{"formula": "MgHfN₂", "sg": "R3̄m", "xc": "SevenNet-l3i5 (machine-learned potential)", "volume [Å³ per atom]": 11}
{"formula": "LuZr₄", "sg": "I4/m", "xc": "HSE06", "volume [Å³ per atom]": 24}
{"formula": "Nb₃S₂", "sg": "I4/mmm", "xc": "r2SCAN+rVV10+SOC", "volume [Å³ per atom]": 17}
{"formula": "Cd₂ZnSeS₂", "sg": "Cmc2₁", "xc": "mBEEF", "volume [Å³ per atom]": 25}